Calculated properties

compound  case  method  remark  result
L10 MnPt(110)/monoclinic Bi₂In₄S₉(001) junction  -  r2SCAN+rVV10  -  shortest interfacial contact distance 2.42 Å; interface dipole barrier 0.07 eV
cubic TiRu(111)/hexagonal La(0001) junction  -  r2SCAN+rVV10  -  ideal work of separation 3.81 J/m2; shortest interfacial contact distance 2.51 Å; Φ(film) − Φ(substrate) 0.88 eV
hexagonal BN(0001) grown on hexagonal InGaO₃(0001)  -  r2SCAN+rVV10 with HSE06 band edges  -  valence band step from the substrate to the film 2.74 eV; conduction band step from the substrate to the film 4.96 eV
FeZn₁₃ in contact with Si(110)  -  r2SCAN with HSE06 band edges  this method failed its lab check  n-SBH 0.42 eV; p-SBH 0.70 eV
amorphous Hf₀.₉Y₀.₁O₁.₁₉N₀.₅₁ on a 4H-SiC substrate  -  dielectric-dependent PBE0  a learned potential made the glass  calculated insulator band gap 4.319 eV
crystalline Mo3AlN4 on amorphous Al2O3  -  DFT (r2SCAN)  a learned potential made the glass; this method failed its lab check  gate electrode EWF 3.343 eV
trigonal Ti₃O(0001)/trigonal La₂O₃(0001) junction  -  r2SCAN+rVV10  -  shortest interfacial contact distance 2.03 Å; interface dipole barrier 2.60 eV
Pd₂As in contact with InAs(100)  -  r2SCAN with HSE06 band edges  this method failed its lab check  n-SBH -0.37 eV; p-SBH 0.62 eV
W(110) deposited on LaOBr(001)  -  r2SCAN+rVV10  -  equilibrium interfacial distance d_0 2.60 Å
Bi substituting for Ge or Si at the interface between Si₀.₅Ge₀.₅ and the Ge(001) substrate  1.55·10¹⁴ at./cm²  DFT (r2SCAN)  the alloy is an ordered stand-in  energy at the Ge site in the second atomic layer of Si₀.₅Ge₀.₅ relative to the main interface site 0.01 eV; energy at the Si site in bulk Si₀.₅Ge₀.₅ relative to the main interface site 0.03 eV; energy at the Ge site in bulk Si₀.₅Ge₀.₅ relative to the main interface site -0.03 eV
Cm AlGa3N4(010) [wurtzite (11-20)] on P63mc AlN(11-20)  -  r2SCAN+rVV10  -  ideal work of separation 5.17 J/m2; shortest interfacial contact distance 1.87 Å; interface dipole barrier 0.34 eV
P in place of Ge or Si at the interface of NiSi0.5Ge0.5(10-1) on Si0.5Ge0.5(111)  1.88×10¹⁴ per cm²  hybrid DFT (HSE06)  an idealized interface; the same calculation in r2SCAN failed its lab check  segregation energy from bulk Si₀.₅Ge₀.₅ -1.48 eV; segregation energy from bulk NiSi₀.₅Ge₀.₅ -0.73 eV; impurity transfer energy from bulk Si₀.₅Ge₀.₅ to bulk NiSi₀.₅Ge₀.₅ -0.75 eV; ΔSBH for electrons (doped − undoped) 0.06 eV
trigonal Sb₂Te(0001)/spinel MgSc₂S₄(110) junction  -  r2SCAN+rVV10  this method failed a lab check: work of separation  ideal work of separation 0.31 J/m2
Pnma GeS(001) on Fm-3m K2O(110)  -  r2SCAN+rVV10 with HSE06 band edges  -  valence band step from the substrate to the film 0.24 eV; conduction band step from the substrate to the film -1.28 eV
tetragonal CuAl₂(101)/monoclinic HfO₂(111) junction  -  r2SCAN+rVV10  this method failed a lab check: work of separation  ideal work of separation 1.33 J/m2
Ni(111) deposited on Hf-terminated SrHfO₃(010)  -  r2SCAN+rVV10  -  equilibrium interfacial distance d_0 2.04 Å
Pbca PdSe2(001) on F-43m GaSb(110)  -  r2SCAN+rVV10 with HSE06 band edges  -  valence band step from the substrate to the film -0.19 eV
cubic CoSi₂(111)/trigonal Ta₂C(01-11) junction  -  r2SCAN+rVV10  -  ideal work of separation 3.33 J/m2; shortest interfacial contact distance 2.02 Å; Φ(film) − Φ(substrate) 0.62 eV
MoTe₂/GeSe heterobilayer  -  r2SCAN+rVV10 with HSE06 band edges  -  conduction band step from the bottom layer to the top layer -0.571 eV
AlPSb (93.75% Sb)/InPSb (56.25% Sb) interface, (001) orientation, at the in-plane lattice constant of GaSb  -  HSE06 with spin–orbit coupling  -  conduction band step from the first layer to the second layer -0.873 eV; valence band step from the second layer to the first layer -0.242 eV; calculated band gap of the first layer 1.491 eV; calculated band gap of the second layer 0.376 eV
cubic InSb(110)/cubic YNiBi(110) junction  -  r2SCAN+rVV10  -  ideal work of separation 1.68 J/m2; shortest interfacial contact distance 2.58 Å; interface dipole barrier 0.33 eV
ZrSeS/WSTe heterobilayer  -  r2SCAN+rVV10 with HSE06 band edges  unreliable, as it has next to no gap; this method failed a lab check: barrier for holes  valence band step from the top layer to the bottom layer 1.113 eV
Pm-3m LaPb3(100) on I-42d SiO2(001)  -  r2SCAN+rVV10  -  shortest interfacial contact distance 2.20 Å; interface dipole barrier -2.84 eV
Hf₂Si in contact with Si(111), with segregated C  -  r2SCAN with HSE06 band edges  this method failed its lab check  n-SBH 0.55 eV; p-SBH 0.57 eV
amorphous Hf₀.₉Sc₀.₁O₁.₉₅ on a ML MoS₂ substrate  -  DFT (r2SCAN)  a learned potential made the glass; this method failed its lab check  density of the dielectric 8.464 g/cm3; high-frequency dielectric constant of the insulator 4.087
Al(111) deposited on CeO₂(110)  -  r2SCAN+rVV10  -  equilibrium interfacial distance d_0 1.35 Å
I4mm BaSrTi2O6(100) [perovskite (110)] on R-3m RbLaO2(10-14)  -  r2SCAN+rVV10 with HSE06 band edges  -  valence band step from the substrate to the film -1.31 eV; conduction band step from the substrate to the film -2.75 eV
VPd2 on Si(001)  -  DFT (r2SCAN)  -  specific interfacial energy -0.78 J/m2
crystalline HfTiN2 on amorphous Al2O3  -  DFT (r2SCAN)  a learned potential made the glass  workfunction of the detached gate metal 2.488 eV; W_sep (unrelaxed) 1.774 J/m2
amorphous Zn₀.₉Ta₀.₁O₀.₇N₀.₃ on a GaN substrate  -  dielectric-dependent PBE0  a learned potential made the glass  calculated insulator band gap 2.599 eV
Hf on AlSb(001)  -  DFT (r2SCAN)  -  specific interfacial energy 0.31 J/m2
Na0.5Ag0.5Ta0.75Nb0.25O3/LaAlO3 on Na0.5Ag0.5Ta0.75Nb0.25O3(001)  -  a dielectric-dependent hybrid with spin–orbit coupling  this method failed a lab check: barrier for electrons  conduction band step from the first layer to the second layer 1.751 eV